compound & theory & remark & dimerisation energy per dimer, negative if bound [eV] \\
\hline
gaseous In(C2H5)3 & rev-vdW-DF2//r2SCAN+rVV10 & only r2SCAN+rVV10 has a lab check's verdict & -0.40 \\
gaseous AlFI2 & ωB97M-V//r2SCAN+rVV10 & only r2SCAN+rVV10 has a lab check's verdict & -1.88 \\
gaseous GaF2(NMe2) & HSE06-D3(BJ)//r2SCAN+rVV10 & only r2SCAN+rVV10 has a lab check's verdict & -2.54 \\